Calculated properties

compound & symmetry & case & theory & remark & result \\
\hline
Au2 Hg3 Sc3(10-11) & P-62m, No. 189 & - & r2SCAN meta-GGA & - & surface energy σ 1.11 J m-2 \\
Mg4 O5 V1 & R-3m, No. 166 & - & r2SCAN+rVV10 & - & shear modulus G 132 GPa; E-modulus 316 GPa \\
Cu1 F5 Rb2 & Pnma, No. 62 & - & r2SCAN meta-GGA & - & volume per atom 15.8 Å3/atom \\
BeGeP2 & I-42d & (112) surface & r2SCAN+rVV10 & may be polar & surface energy σ 1.48 J m-2 \\
Bi8 O27 Rh8 & R3m, No. 160 & - & r2SCAN meta-GGA & - & volume per atom 12.4 Å3/atom \\
Ga3 Pt5(221) & Cmmm, No. 65 & - & the study of adsorption in HSE06 (starting from r2SCAN's structures) & - & HSE06 adsorption energy of CO -1.528 eV \\
scheelite-type yttrium arsenate & - & neutral oxygen vacancy defect (Vac_O), μ_O at the O-rich limit & HSE06 hybrid DFT & - & defect formation enthalpy ΔH_f 2.98 eV \\
Mo1 Ta1 W1 & Fmm2, No. 42 & - & r2SCAN+rVV10 & - & surface energy for the energetically favored orientation and termination 3.37 J m-2; WF of the most easily formed facet in its most stable termination 4.82 eV \\
Y3Fe2Ge7 & C2/m & - & r2SCAN meta-GGA & - & largest atom-resolved magnetic moment 1.42 Bohr magnetons; volume magnetization μ_0M 0.00 T; spin polarization ratio at the Fermi energy (absolute value) 0.00 %; ferromagnetic stabilization energy relative to the lowest competing magnetic order -22 meV per magnetic atom \\
B2 Co9 Ge4 & I-42m, No. 121 & - & r2SCAN meta-GGA & - & elongation of the Wulff shape 1.051; flatness of the Wulff polyhedron 1; percentage of total facet area from the dominant form in the equilibrium morphology 33 %; area-averaged γ of the equilibrium crystal shape (ECS) 1.76 J m-2; formation energy E_f of 5 nm NPs 0.043 eV/atom; sphericity of the equilibrium crystal shape 0.94 \\
Ca2 O8 Sn3 & C2/m, No. 12 & - & G₀W₀@r2SCAN, before the exciton & - & calculated QP gap E_g (G₀W₀, no e–h interaction) 5.05 eV \\
As3 Cs5 Ge1(001) & Pnma, No. 62 & - & the study of adsorption in HSE06 (starting from r2SCAN's structures) & at this coverage & hydrogen adsorption energy calculated with the HSE06 hybrid functional 0.41 eV; E_ads(H) − E_ads(S) (HSE06) 1.79 eV \\